Calculated properties

Ti<sub>2</sub>CS MAX phase | vdW-DF-cx | bulk modulus: 193 GPa; vs expt.: bulk modulus = 191 GPa (MAX phase)